Computed values

cubic Y2O3, defect pair of substitutional nitrogen on the oxygen site and substitutional nitrogen on the oxygen site, charge +2, spin 1, about C2 symmetry, nucleus: Y with 4 O at 2.18 to 2.21 Å and 2 N at 2.36 Å, 2.36 Å from the atom with the most spin
functional: r2SCAN on HSE06 geometries
remark: the isotropic part lacks core polarization
isotropic ⁸⁹Y hyperfine coupling a: 8.12 MHz
axial ⁸⁹Y hyperfine coupling b (A∥ = a + 2b): -3.32 MHz